Computed values

Calculations on Ta$_3$V [No. 10] with r²SCAN yield a ⟨d$_{NN}$⟩ (V site, 8-fold coordination) of 2.788 Å.